Computed values

Task: estimate the DFT-PBEsol result for Ti2GeSi3 (space group C2).
Answer: E_form -0.6 eV/atom

Q: What does r2SCAN+rVV10 give for W4SeTe7 (space group Cm) (+1.6% uniaxial strain along [001])?
A: The strain energy per atom is 2.674 meV per atom and the σ_uniaxial (tensile > 0) is 2.113 GPa.

Task: estimate the DFT-HSE06 result for Ba4Cu3Au (space group P-6m2).
Answer: density of states within about 0.4 eV of the Fermi energy 0.618 states/eV per atom, Voigt–Reuss–Hill shear modulus 7.94 GPa, aggregate Young's modulus Y (VRH) 20.65 GPa, highest Gamma-point phonon wavenumber of the calculated cell 134.8 cm⁻¹, mixing enthalpy with respect to P63/mmc BaCu and P63/mmc BaAu -20.30 meV per atom and Poisson's ratio (Hill) 0.301

Q: What does DFT-HSE06 give for rhombohedral NaScCuAgCl₆ (space group R3)?
A: The highest Gamma-point phonon wavenumber of the calculated cell is 299.7 cm⁻¹.

Q: What does DFT-PBEsol give for rhombohedral MgFeF₆ (space group R3̄)?
A: The maximum local spin moment is 3.164 μB.

Q: What does HISS give for tetragonal ScAu₂Sb (space group I4/mmm)?
A: The density of states within about 0.2 eV of the Fermi energy is 0.308 states/eV per atom and the average Fermi velocity is 9.518 10⁵ m/s.

Q: What does DFT-HSE06 give for tetragonal GeSi₅ (space group I4̄m2) (pressure: 3 GPa)?
A: The computed bandgap energy is 1.1 eV.

Task: estimate the Stillinger-Weber (force field) result for trigonal HgZn₃STe₃ (space group P3m1) (biaxial ε_∥ = +1.6%, (101̄0) plane).
Answer: strain energy per atom 3.751 meV per atom and mean in-plane stress σ_∥ (positive = tensile) 1.363 GPa